{"formula": "α-cristobalite SiO2 cut along the (101) plane and hydroxylated to 4.9 Q³ Si–OH groups per nm²", "case": "etch step (*O)3SiF + CF2(g) → (*O)2SiF-CF2-*O (CF2 inserting into the Si-O back bond), periodic slab with a lateral area of 1.63 nm²", "xc": "r2SCAN+rVV10", "remark": "charges from the smooth valence density", "net Bader charge on the atoms originating from the gas at the transition state [e]": -0.16, "Bader charge summed over all atoms from the incoming gas in the adsorbed-product configuration [e]": -0.11}